| Crystal | Space group | Theory | Density of states within about 0.4 eV of the Fermi energy [states/eV per atom] |
|---|---|---|---|
| ZrTa4C5 | I4/mmm | HSE12s | 0.246 |